Computed values

At the DFT-LDA level, the (010) facet of orthorhombic ordered AlAs$_{0.5}$Sb$_{0.5}$ in No. 26 (21.7 Å thin film) shows an electron affinity χ of 4.3 eV. At the PET-OMat-S (machine-learned potential) level, monoclinic Fe$_{3}$Co$_{2}$Pt$_{4}$ in No. 12 shows a heat of formation of -0.2 eV atom⁻¹. At the r²SCAN+D3(BJ) level, the (110) surface of CrB-type YGe in Cmcm (11.8 Å film) shows a vacuum work function of 2.3 eV. At the r²SCAN level, orthorhombic GaAlBAs$_{3}$ in No. 44 shows an atomic volume of 20 Å³ per atom. According to GGA-PBEsol, Zn at the Al position (Zn$_\text{Al}$) (next to 4 Co and 4 Ti) in tetragonal TiTaCo$_{2}$Al$_{4}$ in No. 99 (12.5% Zn doping) has a mean density of states in a window of roughly ±0.4 eV centred on E$_{F}$ of 0.708 states/eV per atom. According to SCAN+rVV10, the (11$\bar{2}$0) facet of rhombohedral ZrInSeS in No. 160 (7.2 Å thin film) has a mean density of states in a window of roughly ±0.2 eV centred on E$_{F}$ of 0.408 states/eV per atom. At the r²SCAN level, a neutral Hg vacancy (site 1 of 7) in Hg7Se3Te4 in Cm (42-atom cell) shows a computed energy of the lowest unoccupied state relative to the highest occupied state of 0.000 eV. According to r²SCAN, Ge at the Al position (Ge$_\text{Al}$) in cubic MoAl in No. 227 (1 of 16 replaced) (remark: doubtful: the average over energy may be far from the value at the Fermi level itself, and can even change the other way) has a mean density of states in a window of roughly ±0.4 eV centred on E$_{F}$ of 0.326 states/eV per atom. At the r²SCAN+D3(BJ) level, orthorhombic TaNbWVS$_{8}$ in No. 25 shows a mean density of states in a window of roughly ±0.4 eV centred on E$_{F}$ of 0.300 states/eV per atom, a max. atomic spin moment m$_{s}$ of 1.307 Bohr magnetons and a mixing enthalpy with respect to Pmm2 Ta$_{2}$WVS$_{8}$ and Pmm2 Nb$_{2}$WVS$_{8}$ of -2.937 meV/atom. At the GGA-PBEsol level, rhombohedral Cs$_{4}$KCuBi$_{2}$ in No. 166 shows a single-crystal elastic constant C11 of 22.58 GPa, a single-crystal elastic constant C12 of 11.82 GPa, a single-crystal elastic constant C13 of 3.47 GPa, a single-crystal elastic constant C33 of 32.92 GPa, a single-crystal elastic constant C44 of 2.26 GPa and a highest Γ-point phonon frequency of the simulation cell of 214.2 cm^-1. At the GGA-PBEsol level, a neutral W-on-Mo antisite in W2MoGe2Si4 in I4mm (36-atom cell) shows a mean density of states in a window of roughly ±0.4 eV centred on E$_{F}$ of 0.177 states/eV per atom. According to GGA-PBEsol, Ga at the Cd position (Ga$_\text{Cd}$) in tetragonal SnCdSe$_{2}$ in No. 123 (1 of 8 replaced) has a mean density of states in a window of roughly ±0.4 eV centred on E$_{F}$ of 0.200 states/eV per atom. According to v2-sregTM, C at the N position (C$_\text{N}$) in hexagonal ordered Hf$_{0.5}$Zr$_{0.5}$N in No. 187 (5.56% C doping) has a mean density of states in a window of roughly ±0.4 eV centred on E$_{F}$ of 0.256 states/eV per atom. At the HSE level, Cu at the Ta position (Cu$_\text{Ta}$) in rhombohedral tantalum disulfide in No. 166 (1 of 8 replaced) shows a mean density of states in a window of roughly ±0.4 eV centred on E$_{F}$ of 0.346 states/eV per atom. According to GGA-PBEsol, rhombohedral PbTaNbV$_{2}$O$_{11}$ in No. 160 has a strong-absorption edge at α = 10 × 10⁴ cm⁻¹ of 3.108 eV, a 589 nm reflectivity of 19.48 %, a 589 nm refractive index of 2.580, an optical constant k at λ = 589 nm of 0.000, a 193 nm refractive index of 1.889 and an optical constant k at λ = 193 nm of 1.371. At the r²SCAN level, the (110) surface of Ir3Se2Te4 in C2/m (7.7 Å film) shows a surface formation energy of 1.1 J/m2. According to r²SCAN, neutral antisite Ag on the Pd sublattice (Ag$_\text{Pd}$) in L11 PdAg (supercell of 32 atoms) has a mean density of states in a window of roughly ±0.4 eV centred on E$_{F}$ of 0.417 states/eV per atom. At the HISS level, the (101) facet of tetragonal Co$_{3}$PdNi$_{2}$ in No. 123 (7.3 Å thin film) shows a mean density of states in a window of roughly ±0.2 eV centred on E$_{F}$ of 0.241 states/eV per atom, a near-E$_{F}$ spin polarization of -13.62 % and a max. atomic spin moment m$_{s}$ of 2.353 Bohr magnetons. At the r²SCAN+D3(BJ) level, a neutral S vacancy (V$_\text{S}$) in hexagonal TiMoS$_{2}$Te$_{2}$ in No. 187 (supercell of 24 atoms) shows a mean outward displacement of first-shell atoms from the defect site of 0.297 Å and a largest displacement of a host atom of 1.399 Å. At the GGA-PBEsol level, the (10$\bar{1}$0) facet of hexagonal Sc$_{2}$InN in No. 194 (8.4 Å thin film) shows a mean density of states in a window of roughly ±0.2 eV centred on E$_{F}$ of 0.850 states/eV per atom. According to HSE, the (010) facet of monoclinic AgZnInSe$_{3}$ in No. 8 (8.3 Å thin film) has a mean nearest-neighbor separation of 2.486 Å, a height difference between the highest and lowest nuclei in the film of 7.013 Å and a smallest interatomic separation of 2.400 Å. At the rVV10 level, In3Ga21Te10Br2S12 in P31m (middle pair) shows a lattice constant a of 6.802 Å, a c-axis lattice parameter of 33.11 Å and a shortest Br···Br pair distance d$_{min}$ of 4.579 Å. At the r²SCAN level, a neutral Si vacancy (V$_\text{Si}$) (next to 6 Cu, 2 Hf and 1 Ti) in monoclinic Hf$_{2}$TiCu$_{4}$Si$_{4}$ in No. 12 (supercell of 33 atoms) shows a mean outward displacement of first-shell atoms from the defect site of -0.089 Å and a largest displacement of a host atom of 0.184 Å. According to BEEF-vdW, the (110) facet of tetragonal Co$_{4}$PdAl$_{5}$ in No. 123 (6.0 Å thin film) (remark: doubtful: it includes the strain energy of another functional's geometry) has a surface formation energy of 2.1 J/m2. According to HSE, orthorhombic Ti$_{4}$CoIr$_{3}$ in No. 65 has a net magnetization of 0.3 Bohr magnetons per atom. At the HSE12s+SOC level, orthorhombic TaWO$_{4}$ in No. 31 shows a computed band gap of 0.0 eV. According to optB86b-vdW, a neutral Sb vacancy (V$_\text{Sb}$) in orthorhombic ordered In$_{0.75}$Al$_{0.25}$As$_{0.75}$Sb$_{0.25}$ in No. 25 (supercell of 32 atoms) has a computed maximum gap around the Fermi energy of 0.560 eV and a computed energy of the lowest unoccupied state relative to the highest occupied state of 0.000 eV. At the r²SCAN level, a (100)-oriented film of Ba$_{2}$MgF$_{6}$ (≈8-Å-thick layer with the outermost F substituted by Cl, indices in the ordered crystal's lattice basis) shows an electron affinity χ of 1.5 eV. At the GGA-PBEsol level, tetragonal ordered Mg$_{0.5}$Zn$_{0.5}$Ag in No. 123 shows a mean density of states in a window of roughly ±0.4 eV centred on E$_{F}$ of 0.253 states/eV per atom. At the r²SCAN+SOC level, the (001) facet of orthorhombic ZrInSn in No. 63 (6.2 Å thin film) shows a computed band gap of 0.0 eV. According to DFT-LDA, a sheet of RhTeCl in C2/m (2 layers) has an ionization potential (IP) of 5.5 eV. At the r²SCAN level, As at the Al position (As$_\text{Al}$) in cubic TiCu$_{2}$Al in No. 225 (1 of 8 replaced) shows a mean density of states in a window of roughly ±0.4 eV centred on E$_{F}$ of 0.451 states/eV per atom.